Calculated properties

At the r²SCAN+rVV10 level, P21/c-phase HfO2 with 12.5% of the cation sites taken by La and 6.25% of the anion sites taken by F (zero pressure, one Hf28La4O60F4 SQS) shows an average bond distance of La to its bonded neighbors of 2.378 angstrom and an average bond distance of Hf to its bonded neighbors of 2.130 angstrom. According to r²SCAN+rVV10, the reaction Si-O + HCl → Si-Cl + H-O of one molecule with one Si-O bond in non-crystalline Si4O5N2 (product state for one representative 1.64 Å bond, attacked Si coordinated to 3 O and 1 N, leaving O coordinated to 2 Si at 117° to that bond) (remark: a learned potential made the glass) has a distance between the attacked Si and the leaving O of 2.93 angstrom, a distance of the molecule's chlorine atom from the attacked silicon atom of 2.06 angstrom, an interatomic distance between the reacting molecule's Cl and the migrating H of 2.16 angstrom and an O···H distance (leaving atom to transferred atom) of 0.97 angstrom. At the HSE06 hybrid DFT level, a defect pair of an O-for-P substitution and an interstitial H atom in GaP (charge +1, spin 1/2, about Cs symmetry, nucleus: P with 4 Ga at 2.33 to 2.36 Å, 2.33 Å from the atom with the most spin, mean of 2 alike) (remark: this charge is never the stable one) shows a N↑ − N↓ in the atom's Voronoi cell of 0.050 electrons, a s-orbital spin population in the atom's PAW sphere of 0.003 electrons, a N_p↑ − N_p↓ in the atom's PAW sphere of 0.019 electrons and a d-orbital spin population in the atom's PAW sphere of 0.004 electrons. According to r²SCAN+rVV10, the PtSSe-on-SnS2 bilayer, with the PtSSe layer ordered Se-Pt-S upward, going from AbC AbC to AbC BcA stacking by sliding (bottom-up stacking notation, uppercase anions, strained into a commensurate 1×1 cell) (remark: not checked against measurements) has an interlayer binding energy (in AbC BcA stacking) of 17.37 meV/Å², a sliding barrier out of AbC BcA stacking of 21.77 meV per unit cell, a sliding barrier per area (out of AbC BcA stacking) of 1.908 meV/Å², an interlayer sliding barrier out of the AbC AbC stacking of 13.19 meV per unit cell and a peak interlayer shear stress (out of AbC BcA stacking) of 421 MPa.